Calculated properties

wurtzite aluminum nitride, titanium-on-aluminum substitution complexed with a scandium-on-aluminum substitution, charge 0, spin 1/2, about Cs symmetry, nucleus: N with 2 Al at 1.85 Å, 1 Sc at 2.03 Å and 1 Ti at 2.03 Å, 2.03 Å from the atom with the most spin by r²SCAN on HSE06 geometries (remark: in a test radical the isotropic part was over 25% off the all-electron value) => isotropic ¹⁴N hyperfine coupling a -1.96 MHz, axial ¹⁴N hyperfine coupling b (A∥ = a + 2b) 1.56 MHz